Simulation summary

Task: estimate the r²SCAN result for Ar in an interstitial position in TiC [Fm-3m, #225] (Ar_C plus the displaced C atom, 1 bar Ar atmosphere, compound formation excluded) (remark: not checked against measurements; the lowest interstitial has a host atom off its site, which may take a high barrier to reach).
Answer: common logarithm of the equilibrium Ar-to-host atom ratio in solid solution at 100 °C -133.6, common logarithm of the equilibrium Ar-to-host atom ratio in solid solution at 400 °C -76.7 and common logarithm of the equilibrium Ar-to-host atom ratio in solid solution at 800 °C -50.2